First-principles data

According to r²SCAN-D4/SMD//B3LYP-D4, the aqueous cleavage of the Sc-N bond of Sc(OH)F(H2O)-NHSc(OH)2(H2O) (a cluster model of ScN) by OH⁻ (3 further explicit waters, etchant at 1 mol/L, hydrolysis) (remark: this method missed its lab check; includes the metal's uptake of water; the metal may hold too few waters; forms with a further bridge, which can be much lower, were left out) has a Gibbs energy of the reactant complex relative to the separated reactants (25 °C) of -92.8 kJ/mol, a Gibbs energy of the transition state relative to the separated reactants (Sc-N breaks and H transfer, 25 °C) of -50.3 kJ/mol and a Gibbs energy of the product complex relative to the separated reactants (25 °C) of -151.3 kJ/mol.